Calculated properties

| formula | space group | system | functional | remark | result | observed |
|---|---|---|---|---|---|---|
| MnS (manganous sulfide) | I-4m2, #119 | Ga-for-Mn substitution (Ga_{Mn}), 1-in-16 replacement | DFT-HSE06 | - | calculated largest gap near E_F 2.472 eV; calculated occupied-unoccupied gap 0.555 eV; total spin magnetic moment of the cell 4 μ_B; max. atomic spin moment m_s 4.255 μ_B | - |
| RbKAl2F8 | Cmmm, #65 | - | HSE06@PBE | - | calculated largest gap near E_F 9.406 eV; calculated occupied-unoccupied gap 9.406 eV | - |
| GaSe (gallium monoselenide) | - | neutral Ga antisite on the Se site (Ga_{Se}) in a sheet, 36-atom simulation cell | DFT-PBEsol | - | calculated largest gap near E_F 0.821 eV; calculated occupied-unoccupied gap 0.000 eV | - |
| cubic strontium titanium trioxide | - | Ag-for-Sr substitution (Ag_{Sr}), 1-in-8 replacement | DFT-PBEsol | - | calculated largest gap near E_F 1.911 eV; calculated occupied-unoccupied gap 0.000 eV | undoped SrTiO3 (cubic perovskite, Pm-3m): band gap = 3.2 eV |
| zinc-blende AlP | F-43m | In substituting for Al, 1 in 16 | DFT-PBEsol | - | calculated largest gap near E_F 1.458 eV; calculated occupied-unoccupied gap 1.458 eV | undoped AlP (zincblende, F-43m): band gap = 2.45 eV (298 K, indirect) |
| In2AlN3 | P3m1 | - | PBEsol+D3 | - | calculated largest gap near E_F 0.294 eV; calculated occupied-unoccupied gap 0.294 eV | - |
| LaYTa2O8 | P2, #3 | W-for-Ta substitution (W_{Ta}) (site 2 of 2), 1-in-4 replacement | HSE06@PBE | - | calculated largest gap near E_F 3.495 eV; calculated occupied-unoccupied gap 1.673 eV; total spin magnetic moment of the cell 1 μ_B; max. atomic spin moment m_s 0.616 μ_B | - |
| BeZn2S3 | P3m1, #156 | In-for-Zn substitution (In_{Zn}) (site 2 of 2), In doping level: 12.5% | DFT-r2SCAN | doubtful: the moment doesn't fit the electron count, so bands are partly filled on this k-mesh | calculated largest gap near E_F 2.020 eV; calculated occupied-unoccupied gap 0.000 eV | - |